Computed values

1. low-density non-crystalline InGaZnO₄ (mass density 5.53 g/cm³), In atom (neighbours O at 2.08, 2.13 and 2.26 Å; H at 1.69 Å; nearest metal Ga at 3.37 Å; 1.69 Å from the defect) at an O vacancy holding one H (charge -1; as H on metal; the missing O was bonded to 2 In and 1 Zn; nearest metals Zn at 1.7 Å, In at 1.7 Å, In at 2.3 Å, Zn at 3.2 Å and In at 3.3 Å): LAK on r2SCAN geometries (remark: such values missed their lab check, which had only other elements; a learned potential made the glass; metals trap two of the electrons, and in HSE06 such forms are almost never as stable as charge +1) quadrupole coupling C_Q of ¹¹⁵In -584 MHz, field-gradient asymmetry η 0.55